DFT results

Within r²SCAN+rVV10, CsSb2ClF6 (Cm) is found to have an atomic volume of 19.4 Å³/atom.

LaAl (Pm-3m) was studied in DFT-r2SCAN, where its magnetization M equals 0.00 μB/atom.

Cu3Au-type TiIr3 (element: Ir) was studied in r²SCAN, initial state alone, where its average iridium 4f7/2 XPS binding energy (initial-state estimate) equals 60.03 eV and its maximum Ir 4f7/2 BE difference between sites (initial-state estimate) equals 0.00 eV.

Within DFT-r2SCAN, RbLaPdO3 (C2/m) is found to have an atomic volume of 16.9 Å³/atom.